Relaxed structures from a DFT study of P substituting for Mo at the coincidence interface of tetragonal MoSi2(110) with Ru(0001)

They can include metastable forms and reference structures, such as a clean host or a free molecule. Learned potentials proposed many of the starting structures, and made any amorphous part.

A slab (Mo41PRu76Si84), relaxed in r2SCAN with the first 40 atoms held:
202
Lattice="11.2827 3.9183 0 2.2264 11.755 0 0 0 32.8" pbc="T T F"
Ru 11.174 4.045 12.641
Ru 4.517 6.763 12.632
Ru 7.718 11.385 12.621
Ru 8.414 4.146 12.697
Ru 5.794 4.339 12.726
Ru 3.049 4.601 12.699
Ru 10.044 6.391 12.733
Ru 10.327 11.201 12.713
Ru 9.198 13.716 12.724
Ru 4.152 2.087 12.823
Ru 1.459 2.294 12.751
Ru 1.868 7.049 12.75
Ru 11.603 8.72 12.773
Ru 8.821 8.961 12.766
Ru 7.291 6.722 12.864
Ru 6.128 9.218 12.923
Ru 3.401 9.275 12.852
Ru 4.854 11.588 12.882
Ru 11.992 13.379 12.906
Si 9.343 4.796 14.847
Si 4.746 4.825 14.857
Si 2.537 6.048 14.893
Si 11.501 6.079 14.883
Si 4.74 10 14.894
Si 9.266 10.03 14.899
Si 9.257 12.56 14.854
Si 2.491 0.957 14.975
Mo 2.497 3.477 15.039
Mo 4.809 7.426 15.013
Si 2.464 8.647 14.961
Si 7.117 8.63 14.982
Mo 2.495 11.251 15.018
Mo 6.958 11.342 15.02
Mo 11.532 11.267 15.026
Si 4.84 2.19 15.078
Mo 7.038 3.479 15.077
Si 7.064 5.976 15.079
Mo 9.29 7.379 15.06
Si 11.446 14.008 15.076
Si 11.501 8.676 15.174
P 3.484 10.913 4.738
Ru 4.782 10.023 6.426
Ru 1.365 0.713 6.451
Ru 5.638 2.788 6.505
Ru 2.916 3.002 6.508
Ru 9.875 4.892 6.515
Ru 7.192 5.079 6.508
Ru 4.437 5.259 6.514
Ru 1.722 5.479 6.507
Ru 11.451 7.127 6.508
Ru 8.716 7.325 6.511
Ru 5.993 7.544 6.515
Ru 3.253 7.706 6.509
Ru 10.263 9.601 6.502
Ru 7.52 9.814 6.511
Ru 2.075 10.231 6.452
Ru 11.805 11.873 6.509
Ru 9.072 12.087 6.522
Ru 6.375 12.292 6.507
Ru 10.607 14.333 6.511
Ru 4.21 2.105 8.537
Ru 11.222 3.959 8.534
Ru 8.472 4.161 8.543
Ru 5.77 4.367 8.541
Ru 3.009 4.57 8.53
Ru 10.035 6.46 8.528
Ru 7.29 6.655 8.548
Ru 4.572 6.858 8.531
Ru 1.822 7.064 8.538
Ru 11.561 8.709 8.525
Ru 8.839 8.92 8.537
Ru 3.373 9.333 8.53
Ru 10.392 11.165 8.528
Ru 7.626 11.378 8.537
Ru 4.91 11.584 8.534
Ru 9.182 13.678 8.542
Ru 1.481 2.329 8.562
Ru 6.103 9.114 8.564
Ru 11.91 13.441 8.569
Ru 1.38 0.72 10.632
Ru 2.905 2.995 10.637
Ru 9.891 4.872 10.583
Ru 4.45 5.246 10.569
Ru 8.721 7.341 10.643
Ru 3.257 7.769 10.642
Ru 4.791 10.014 10.644
Ru 11.803 11.865 10.642
Ru 9.088 12.092 10.57
Ru 5.608 2.78 10.664
Ru 7.181 5.115 10.667
Ru 1.712 5.491 10.662
Ru 11.457 7.129 10.675
Ru 5.985 7.554 10.673
Ru 10.256 9.593 10.678
Ru 7.503 9.791 10.652
Ru 2.061 10.218 10.662
Ru 6.318 12.283 10.673
Ru 10.645 14.316 10.669
Si 3.641 4.119 17.243
Si 3.656 6.744 17.218
Si 5.895 8.041 17.245
Si 5.881 10.654 17.226
Si 10.406 10.654 17.243
Si 3.611 11.945 17.23
Si 12.65 11.949 17.245
Si 8.121 11.956 17.227
Mo 3.638 1.513 17.258
Si 1.383 2.814 17.253
Si 5.926 2.826 17.281
Si 8.167 4.115 17.25
Mo 1.394 5.433 17.265
Mo 5.894 5.432 17.272
Mo 10.424 5.418 17.275
Si 8.169 6.734 17.266
Si 10.381 8.025 17.299
Mo 3.637 9.337 17.252
Mo 8.14 9.356 17.255
Mo 10.394 13.243 17.264
Si 12.669 14.566 17.26
Si 4.763 2.151 19.521
Mo 2.515 3.47 19.518
Mo 7.036 3.463 19.528
Si 4.782 4.778 19.519
Si 9.302 4.775 19.517
Si 2.507 6.073 19.524
Si 7.015 6.071 19.513
Si 11.533 6.066 19.513
Mo 4.766 7.384 19.522
Mo 9.279 7.386 19.53
Si 2.517 8.696 19.505
Si 7.028 8.704 19.51
Si 11.555 8.697 19.521
Si 4.747 9.991 19.503
Si 9.261 9.996 19.518
Mo 2.498 11.3 19.524
Mo 7.013 11.302 19.514
Mo 11.532 11.3 19.523
Si 4.76 12.614 19.521
Si 9.277 12.612 19.518
Si 11.512 13.903 19.511
Mo 3.651 1.506 21.77
Si 1.4 2.808 21.776
Si 5.911 2.811 21.8
Si 3.642 4.105 21.776
Si 8.155 4.11 21.788
Mo 1.388 5.416 21.784
Mo 5.905 5.419 21.78
Mo 10.416 5.42 21.782
Si 3.649 6.734 21.776
Si 8.16 6.737 21.784
Si 5.884 8.035 21.773
Si 10.4 8.033 21.782
Mo 3.627 9.347 21.777
Mo 8.144 9.351 21.782
Si 5.888 10.661 21.771
Si 10.414 10.653 21.778
Si 12.653 11.948 21.777
Si 3.619 11.954 21.799
Si 8.129 11.957 21.774
Mo 10.397 13.265 21.782
Si 12.661 14.574 21.782
Mo 2.522 3.458 24.02
Si 4.789 4.786 24.045
Mo 4.766 7.383 24.013
Mo 9.278 7.383 24.019
Si 4.743 9.98 24.043
Mo 7.009 11.308 24.019
Mo 11.537 11.301 24.017
Si 9.296 12.612 24.049
Si 4.742 2.134 24.103
Mo 7.021 3.453 24.058
Si 9.296 4.783 24.076
Si 2.493 6.068 24.061
Si 7.008 6.072 24.062
Si 11.518 6.073 24.051
Si 2.524 8.694 24.058
Si 7.038 8.699 24.06
Si 11.552 8.7 24.064
Si 9.262 9.986 24.063
Mo 2.51 11.313 24.056
Si 4.789 12.631 24.102
Si 11.519 13.901 24.074
Si 1.372 2.827 26.247
Si 3.638 4.147 26.245
Mo 1.402 5.387 26.213
Mo 5.899 5.441 26.212
Mo 10.391 5.445 26.218
Mo 3.633 9.326 26.21
Mo 8.13 9.379 26.212
Si 5.894 10.617 26.242
Si 8.16 11.938 26.246
Mo 10.424 13.238 26.216
Si 5.953 2.821 26.334
Si 8.109 4.083 26.34
Si 3.671 6.738 26.291
Si 8.177 6.764 26.283
Si 5.861 8.028 26.291
Si 10.373 8.021 26.305
Si 10.442 10.663 26.303
Si 3.578 11.944 26.333
Si 12.638 11.921 26.282
Si 12.705 14.6 26.34

A slab (Mo41PRu76Si84), relaxed in r2SCAN with the first 40 atoms held:
202
Lattice="11.2827 3.9183 0 2.2264 11.755 0 0 0 32.8" pbc="T T F"
Ru 11.174 4.045 12.641
Ru 4.517 6.763 12.632
Ru 7.718 11.385 12.621
Ru 8.414 4.146 12.697
Ru 5.794 4.339 12.726
Ru 3.049 4.601 12.699
Ru 10.044 6.391 12.733
Ru 10.327 11.201 12.713
Ru 9.198 13.716 12.724
Ru 4.152 2.087 12.823
Ru 1.459 2.294 12.751
Ru 1.868 7.049 12.75
Ru 11.603 8.72 12.773
Ru 8.821 8.961 12.766
Ru 7.291 6.722 12.864
Ru 6.128 9.218 12.923
Ru 3.401 9.275 12.852
Ru 4.854 11.588 12.882
Ru 11.992 13.379 12.906
Si 9.343 4.796 14.847
Si 4.746 4.825 14.857
Si 2.537 6.048 14.893
Si 11.501 6.079 14.883
Si 4.74 10 14.894
Si 9.266 10.03 14.899
Si 9.257 12.56 14.854
Si 2.491 0.957 14.975
Mo 2.497 3.477 15.039
Mo 4.809 7.426 15.013
Si 2.464 8.647 14.961
Si 7.117 8.63 14.982
Mo 2.495 11.251 15.018
Mo 6.958 11.342 15.02
Mo 11.532 11.267 15.026
Si 4.84 2.19 15.078
Mo 7.038 3.479 15.077
Si 7.064 5.976 15.079
Mo 9.29 7.379 15.06
Si 11.446 14.008 15.076
Si 11.501 8.676 15.174
Ru 1.372 0.729 6.511
Ru 5.635 2.796 6.507
Ru 2.914 2.999 6.505
Ru 9.909 4.867 6.518
Ru 7.189 5.072 6.51
Ru 4.446 5.258 6.515
Ru 1.715 5.476 6.504
Ru 11.454 7.127 6.506
Ru 8.716 7.33 6.509
Ru 5.991 7.541 6.511
Ru 3.256 7.749 6.511
Ru 10.263 9.6 6.507
Ru 7.521 9.809 6.509
Ru 4.792 10.016 6.5
Ru 2.057 10.221 6.51
Ru 11.8 11.878 6.505
Ru 9.079 12.08 6.518
Ru 6.333 12.277 6.51
Ru 10.61 14.335 6.508
Ru 4.211 2.101 8.541
Ru 1.479 2.312 8.54
Ru 11.229 3.955 8.535
Ru 8.477 4.163 8.547
Ru 5.77 4.367 8.541
Ru 3.005 4.572 8.527
Ru 10.029 6.458 8.531
Ru 7.293 6.657 8.547
Ru 4.568 6.859 8.533
Ru 1.827 7.06 8.541
Ru 11.568 8.707 8.527
Ru 8.835 8.914 8.539
Ru 6.091 9.121 8.54
Ru 3.37 9.335 8.532
Ru 10.39 11.171 8.528
Ru 7.628 11.384 8.539
Ru 4.909 11.585 8.538
Ru 11.925 13.449 8.547
Ru 9.183 13.671 8.54
Ru 1.382 0.717 10.647
Ru 2.902 2.999 10.631
Ru 9.895 4.87 10.58
Ru 4.449 5.242 10.569
Ru 8.72 7.341 10.645
Ru 3.259 7.77 10.64
Ru 7.504 9.788 10.649
Ru 11.8 11.869 10.638
Ru 9.089 12.091 10.574
Ru 5.611 2.781 10.662
Ru 7.18 5.116 10.667
Ru 1.713 5.49 10.664
Ru 11.46 7.13 10.671
Ru 5.987 7.553 10.669
Ru 10.257 9.593 10.675
Ru 4.789 10.015 10.657
Ru 2.063 10.216 10.676
Ru 6.318 12.281 10.669
Ru 10.644 14.311 10.664
Si 1.382 2.814 17.25
Si 3.641 4.12 17.24
Si 8.167 4.116 17.248
Si 3.655 6.746 17.217
Si 5.894 8.041 17.244
Si 5.88 10.654 17.225
Si 10.406 10.655 17.242
Si 3.609 11.944 17.229
Si 12.649 11.95 17.245
Si 8.121 11.956 17.225
Mo 3.638 1.512 17.261
Si 5.927 2.827 17.279
Mo 1.394 5.432 17.268
Mo 5.894 5.433 17.274
Mo 10.423 5.418 17.279
Si 8.168 6.734 17.264
Si 10.38 8.025 17.298
Mo 3.636 9.338 17.257
Mo 8.138 9.358 17.26
Mo 10.393 13.244 17.268
Si 12.667 14.566 17.258
Si 4.762 2.153 19.511
Mo 2.518 3.465 19.522
Mo 7.034 3.465 19.531
Si 4.78 4.782 19.517
Si 9.3 4.776 19.517
Si 2.505 6.077 19.522
Si 7.013 6.073 19.512
Si 11.531 6.068 19.51
Mo 4.765 7.386 19.525
Mo 9.278 7.388 19.532
Si 2.516 8.698 19.507
Si 7.028 8.704 19.509
Si 11.554 8.7 19.519
Si 4.748 9.991 19.506
Si 9.26 9.996 19.515
Mo 2.497 11.3 19.529
Mo 7.009 11.307 19.526
Mo 11.53 11.303 19.527
Si 4.758 12.614 19.512
Si 9.276 12.612 19.521
Si 11.51 13.904 19.513
Mo 3.65 1.506 21.794
Si 1.391 2.82 21.769
Si 5.921 2.818 21.775
Si 3.636 4.12 21.77
Si 8.154 4.112 21.795
Mo 1.385 5.423 21.781
Mo 5.901 5.42 21.78
Mo 10.418 5.42 21.782
Si 3.648 6.741 21.775
Si 8.158 6.731 21.783
Si 5.883 8.034 21.774
Si 10.398 8.032 21.779
Mo 8.143 9.348 21.785
Mo 3.632 9.353 21.788
Si 5.896 10.655 21.785
Si 10.412 10.657 21.778
Si 3.609 11.946 21.776
Si 8.127 11.946 21.787
Si 12.651 11.955 21.78
Mo 10.387 13.267 21.79
Si 12.659 14.574 21.791
Si 2.514 0.892 24.011
Si 4.749 2.185 24.016
Mo 2.5 3.495 24.017
Si 4.772 4.791 24.045
Si 2.488 6.102 24.048
Mo 4.766 7.388 24.014
Mo 9.278 7.366 24.015
Si 7.039 8.675 24.048
Si 11.539 8.72 24.048
Si 9.267 9.976 24.05
Mo 11.526 11.324 24.012
Mo 7.011 3.451 24.063
Si 9.308 4.778 24.07
Si 7.002 6.056 24.067
Si 11.525 6.086 24.052
Si 2.524 8.711 24.066
Si 4.755 9.98 24.071
Mo 2.516 11.324 24.062
Mo 7.009 11.306 24.081
Si 9.284 12.606 24.072
Si 11.507 13.905 24.069
P 6.169 12.775 26.116
Si 3.525 4.303 26.249
Mo 5.841 5.389 26.212
Mo 1.363 5.485 26.186
Mo 10.455 5.458 26.218
Mo 8.183 9.262 26.183
Mo 3.674 9.351 26.216
Mo 10.375 13.236 26.218
Si 1.307 3.01 26.257
Si 8.18 4.138 26.349
Si 8.183 6.712 26.305
Si 3.639 6.788 26.32
Si 5.889 7.926 26.322
Si 10.389 8.036 26.309
Si 10.469 10.636 26.315
Si 12.638 11.965 26.31
Si 6.121 2.907 26.43
Si 5.998 10.389 26.392
Si 8.288 11.728 26.391
Si 3.411 11.822 26.441
Si 12.629 14.543 26.356

A slab (Mo41PRu76Si84), relaxed in r2SCAN with the first 40 atoms held:
202
Lattice="11.2827 3.9183 0 2.2264 11.755 0 0 0 32.8" pbc="T T F"
Ru 11.174 4.045 12.641
Ru 4.517 6.763 12.632
Ru 7.718 11.385 12.621
Ru 8.414 4.146 12.697
Ru 5.794 4.339 12.726
Ru 3.049 4.601 12.699
Ru 10.044 6.391 12.733
Ru 10.327 11.201 12.713
Ru 9.198 13.716 12.724
Ru 4.152 2.087 12.823
Ru 1.459 2.294 12.751
Ru 1.868 7.049 12.75
Ru 11.603 8.72 12.773
Ru 8.821 8.961 12.766
Ru 7.291 6.722 12.864
Ru 6.128 9.218 12.923
Ru 3.401 9.275 12.852
Ru 4.854 11.588 12.882
Ru 11.992 13.379 12.906
Si 9.343 4.796 14.847
Si 4.746 4.825 14.857
Si 2.537 6.048 14.893
Si 11.501 6.079 14.883
Si 4.74 10 14.894
Si 9.266 10.03 14.899
Si 9.257 12.56 14.854
Si 2.491 0.957 14.975
Mo 2.497 3.477 15.039
Mo 4.809 7.426 15.013
Si 2.464 8.647 14.961
Si 7.117 8.63 14.982
Mo 2.495 11.251 15.018
Mo 6.958 11.342 15.02
Mo 11.532 11.267 15.026
Si 4.84 2.19 15.078
Mo 7.038 3.479 15.077
Si 7.064 5.976 15.079
Mo 9.29 7.379 15.06
Si 11.446 14.008 15.076
Si 11.501 8.676 15.174
P 4.225 2.104 4.955
Ru 5.771 2.856 6.449
Ru 2.785 3.078 6.441
Ru 6.318 12.133 6.444
Ru 1.32 0.711 6.514
Ru 9.91 4.876 6.521
Ru 7.18 5.067 6.504
Ru 4.456 5.316 6.519
Ru 1.72 5.475 6.501
Ru 11.459 7.118 6.502
Ru 8.713 7.329 6.508
Ru 5.999 7.533 6.514
Ru 3.242 7.732 6.513
Ru 10.25 9.593 6.509
Ru 7.529 9.818 6.506
Ru 4.787 10.014 6.494
Ru 2.076 10.214 6.511
Ru 11.793 11.897 6.506
Ru 9.116 12.049 6.522
Ru 10.608 14.329 6.503
Ru 4.21 2.098 8.549
Ru 1.481 2.304 8.539
Ru 11.222 3.95 8.536
Ru 5.767 4.371 8.543
Ru 3.01 4.576 8.524
Ru 10.025 6.457 8.533
Ru 7.295 6.658 8.548
Ru 4.569 6.866 8.535
Ru 1.82 7.064 8.544
Ru 11.568 8.708 8.53
Ru 8.838 8.908 8.541
Ru 6.091 9.122 8.541
Ru 3.372 9.327 8.534
Ru 10.396 11.164 8.529
Ru 7.632 11.389 8.536
Ru 4.903 11.588 8.532
Ru 11.93 13.451 8.549
Ru 9.187 13.667 8.541
Ru 8.477 4.163 8.55
Ru 2.903 2.998 10.625
Ru 9.895 4.867 10.583
Ru 4.451 5.242 10.581
Ru 8.72 7.339 10.645
Ru 3.26 7.77 10.643
Ru 7.504 9.789 10.644
Ru 11.798 11.868 10.641
Ru 9.089 12.091 10.586
Ru 1.386 0.715 10.66
Ru 5.606 2.777 10.66
Ru 7.18 5.114 10.665
Ru 1.714 5.488 10.66
Ru 11.46 7.129 10.666
Ru 5.986 7.555 10.672
Ru 10.26 9.591 10.678
Ru 4.792 10.016 10.655
Ru 2.063 10.216 10.68
Ru 6.316 12.283 10.665
Ru 10.644 14.312 10.664
Si 3.642 4.118 17.242
Si 8.167 4.116 17.25
Si 3.656 6.745 17.218
Si 5.895 8.041 17.245
Si 5.88 10.654 17.226
Si 10.406 10.655 17.243
Si 3.611 11.945 17.231
Si 12.65 11.949 17.244
Si 8.121 11.957 17.227
Mo 3.638 1.513 17.258
Si 1.382 2.814 17.253
Si 5.926 2.826 17.28
Mo 1.395 5.433 17.264
Mo 5.894 5.433 17.271
Mo 10.424 5.418 17.274
Si 8.169 6.734 17.265
Si 10.381 8.025 17.299
Mo 3.637 9.338 17.252
Mo 8.14 9.358 17.254
Mo 10.394 13.244 17.264
Si 12.668 14.567 17.259
Si 4.762 2.153 19.52
Mo 2.515 3.471 19.517
Mo 7.035 3.465 19.528
Si 4.782 4.779 19.519
Si 9.302 4.776 19.517
Si 2.507 6.074 19.524
Si 7.014 6.072 19.513
Si 11.533 6.068 19.513
Mo 4.766 7.385 19.522
Mo 9.279 7.387 19.529
Si 2.516 8.697 19.504
Si 7.028 8.705 19.51
Si 11.555 8.698 19.521
Si 4.747 9.992 19.503
Si 9.261 9.997 19.517
Mo 2.498 11.301 19.524
Mo 7.013 11.303 19.513
Mo 11.531 11.301 19.523
Si 4.76 12.615 19.521
Si 9.277 12.614 19.518
Si 11.512 13.904 19.511
Mo 3.65 1.508 21.77
Si 1.399 2.81 21.776
Si 5.911 2.813 21.799
Si 3.642 4.107 21.775
Si 8.154 4.112 21.787
Mo 1.387 5.418 21.784
Mo 5.904 5.421 21.78
Mo 10.415 5.422 21.782
Si 3.648 6.736 21.776
Si 8.159 6.739 21.784
Si 5.883 8.037 21.773
Si 10.4 8.035 21.782
Mo 3.626 9.348 21.776
Mo 8.143 9.353 21.782
Si 5.887 10.663 21.77
Si 10.413 10.655 21.778
Si 3.619 11.955 21.799
Si 8.128 11.959 21.774
Si 12.652 11.95 21.777
Mo 10.397 13.267 21.782
Si 12.661 14.576 21.782
Mo 2.521 3.46 24.02
Si 4.788 4.788 24.045
Mo 4.765 7.386 24.013
Mo 9.277 7.386 24.018
Si 4.742 9.982 24.042
Mo 7.008 11.311 24.018
Mo 11.536 11.304 24.017
Si 9.295 12.614 24.048
Si 4.741 2.137 24.102
Mo 7.02 3.456 24.057
Si 9.295 4.785 24.075
Si 2.492 6.071 24.06
Si 7.007 6.075 24.061
Si 11.517 6.075 24.05
Si 2.523 8.697 24.058
Si 7.038 8.701 24.059
Si 11.551 8.702 24.064
Si 9.261 9.988 24.062
Mo 2.509 11.315 24.056
Si 4.789 12.634 24.102
Si 11.518 13.904 24.074
Si 1.371 2.83 26.247
Si 3.636 4.15 26.244
Mo 1.401 5.39 26.212
Mo 5.898 5.443 26.211
Mo 10.39 5.448 26.217
Mo 3.633 9.328 26.209
Mo 8.129 9.382 26.211
Si 5.894 10.62 26.242
Si 8.159 11.941 26.245
Mo 10.423 13.241 26.216
Si 5.951 2.824 26.333
Si 8.108 4.086 26.34
Si 3.67 6.741 26.291
Si 8.176 6.767 26.283
Si 5.86 8.03 26.291
Si 10.372 8.024 26.304
Si 10.441 10.666 26.303
Si 3.577 11.947 26.332
Si 12.637 11.923 26.281
Si 12.704 14.603 26.339

A slab (Mo41PRu76Si84), relaxed in r2SCAN with the first 40 atoms held:
202
Lattice="11.2827 3.9183 0 2.2264 11.755 0 0 0 32.8" pbc="T T F"
Ru 11.174 4.045 12.641
Ru 4.517 6.763 12.632
Ru 7.718 11.385 12.621
Ru 8.414 4.146 12.697
Ru 5.794 4.339 12.726
Ru 3.049 4.601 12.699
Ru 10.044 6.391 12.733
Ru 10.327 11.201 12.713
Ru 9.198 13.716 12.724
Ru 4.152 2.087 12.823
Ru 1.459 2.294 12.751
Ru 1.868 7.049 12.75
Ru 11.603 8.72 12.773
Ru 8.821 8.961 12.766
Ru 7.291 6.722 12.864
Ru 6.128 9.218 12.923
Ru 3.401 9.275 12.852
Ru 4.854 11.588 12.882
Ru 11.992 13.379 12.906
Si 9.343 4.796 14.847
Si 4.746 4.825 14.857
Si 2.537 6.048 14.893
Si 11.501 6.079 14.883
Si 4.74 10 14.894
Si 9.266 10.03 14.899
Si 9.257 12.56 14.854
Si 2.491 0.957 14.975
Mo 2.497 3.477 15.039
Mo 4.809 7.426 15.013
Si 2.464 8.647 14.961
Si 7.117 8.63 14.982
Mo 2.495 11.251 15.018
Mo 6.958 11.342 15.02
Mo 11.532 11.267 15.026
Si 4.84 2.19 15.078
Mo 7.038 3.479 15.077
Si 7.064 5.976 15.079
Mo 9.29 7.379 15.06
Si 11.446 14.008 15.076
Si 11.501 8.676 15.174
Ru 1.372 0.729 6.511
Ru 5.634 2.796 6.507
Ru 2.914 3 6.505
Ru 9.909 4.867 6.518
Ru 7.189 5.072 6.51
Ru 4.446 5.258 6.515
Ru 1.714 5.476 6.504
Ru 11.454 7.127 6.506
Ru 8.715 7.33 6.509
Ru 5.99 7.542 6.511
Ru 3.256 7.749 6.511
Ru 10.262 9.6 6.507
Ru 7.521 9.809 6.509
Ru 4.792 10.016 6.5
Ru 2.057 10.22 6.51
Ru 11.8 11.878 6.505
Ru 9.079 12.08 6.518
Ru 6.332 12.277 6.51
Ru 10.61 14.335 6.508
Ru 4.21 2.101 8.541
Ru 1.479 2.312 8.54
Ru 11.229 3.955 8.535
Ru 8.477 4.163 8.547
Ru 5.77 4.367 8.541
Ru 3.004 4.573 8.527
Ru 10.029 6.458 8.531
Ru 7.293 6.658 8.547
Ru 4.568 6.859 8.534
Ru 1.827 7.06 8.541
Ru 11.568 8.707 8.527
Ru 8.835 8.914 8.539
Ru 6.091 9.121 8.54
Ru 3.37 9.335 8.532
Ru 10.39 11.171 8.528
Ru 7.628 11.384 8.539
Ru 4.909 11.586 8.538
Ru 11.925 13.449 8.547
Ru 9.183 13.671 8.54
Ru 1.382 0.717 10.646
Ru 2.901 2.999 10.631
Ru 9.895 4.87 10.58
Ru 4.449 5.242 10.569
Ru 8.72 7.341 10.645
Ru 3.259 7.77 10.639
Ru 7.504 9.788 10.649
Ru 11.8 11.869 10.638
Ru 9.088 12.091 10.573
Ru 5.611 2.782 10.662
Ru 7.18 5.116 10.667
Ru 1.713 5.49 10.664
Ru 11.46 7.13 10.671
Ru 5.987 7.553 10.669
Ru 10.257 9.593 10.675
Ru 4.789 10.015 10.657
Ru 2.063 10.216 10.676
Ru 6.318 12.282 10.669
Ru 10.644 14.311 10.664
Si 3.642 4.121 17.242
Si 8.167 4.117 17.25
Si 3.656 6.746 17.219
Si 5.896 8.042 17.247
Si 5.881 10.655 17.227
Si 10.405 10.655 17.243
Si 3.611 11.945 17.233
Si 8.121 11.957 17.227
Si 12.65 11.951 17.246
Mo 3.638 1.514 17.259
Si 1.384 2.816 17.252
Si 5.926 2.827 17.281
Mo 1.396 5.432 17.264
Mo 5.893 5.435 17.269
Mo 10.425 5.42 17.274
Si 8.169 6.735 17.266
Si 10.382 8.026 17.299
Mo 3.638 9.339 17.252
Mo 8.138 9.359 17.257
Mo 10.393 13.244 17.261
Si 12.669 14.568 17.257
Si 4.763 2.156 19.518
Mo 2.518 3.47 19.524
Mo 7.035 3.47 19.52
Si 4.783 4.78 19.523
Si 9.303 4.778 19.514
Si 2.505 6.08 19.524
Si 7.015 6.072 19.516
Si 11.535 6.07 19.51
Mo 4.767 7.387 19.522
Mo 9.28 7.39 19.529
Si 2.518 8.698 19.505
Si 7.03 8.706 19.514
Si 11.553 8.704 19.521
Si 4.75 9.993 19.508
Si 9.262 9.998 19.516
Mo 2.497 11.301 19.524
Mo 7.011 11.309 19.522
Mo 11.533 11.3 19.516
Si 4.759 12.615 19.523
Si 9.276 12.615 19.522
Si 11.512 13.905 19.504
Mo 3.652 1.505 21.789
Si 1.395 2.824 21.779
Si 5.914 2.812 21.783
Si 3.636 4.117 21.784
Si 8.16 4.11 21.776
Mo 1.378 5.439 21.782
Mo 5.905 5.416 21.784
Mo 10.422 5.425 21.774
Si 3.65 6.737 21.776
Si 8.164 6.736 21.782
Si 5.888 8.034 21.776
Si 10.402 8.041 21.783
Mo 3.633 9.351 21.776
Mo 8.143 9.354 21.784
Si 5.899 10.663 21.797
Si 10.402 10.663 21.778
Si 3.615 11.952 21.786
Si 8.126 11.953 21.788
Si 12.648 11.962 21.769
Mo 10.394 13.264 21.762
Si 12.653 14.57 21.797
Mo 2.507 3.477 24.013
Mo 7.045 3.463 24.019
Si 9.313 4.793 24.033
Mo 4.771 7.38 24.007
Mo 9.288 7.386 24.009
Si 2.525 8.699 24.026
Mo 2.479 11.294 24.044
Mo 11.528 11.32 24.014
Si 9.299 12.634 24
Si 4.77 2.153 24.099
Si 4.788 4.769 24.071
Si 2.5 6.069 24.057
Si 7.013 6.077 24.065
Si 11.533 6.083 24.061
Si 7.041 8.695 24.059
Si 11.546 8.714 24.067
Si 4.748 9.982 24.056
Si 9.265 10.006 24.093
Mo 7.021 11.315 24.09
Si 4.753 12.626 24.073
Si 11.476 13.891 24.12
Mo 3.603 1.539 26.223
Si 8.165 4.24 26.223
Mo 5.919 5.384 26.218
Mo 1.363 5.473 26.218
Mo 10.422 5.452 26.214
Mo 3.632 9.303 26.2
Mo 8.148 9.313 26.211
Si 12.758 11.888 26.224
Si 6.053 2.71 26.325
Si 1.416 2.89 26.277
Si 3.606 4.108 26.299
Si 3.699 6.729 26.28
Si 8.207 6.764 26.293
Si 5.865 7.989 26.282
Si 10.385 8.046 26.287
Si 10.38 10.851 26.322
Si 3.561 11.908 26.338
Si 12.703 14.597 26.319
Si 5.813 10.603 26.359
Si 7.782 11.764 26.651
P 9.503 12.763 27.539
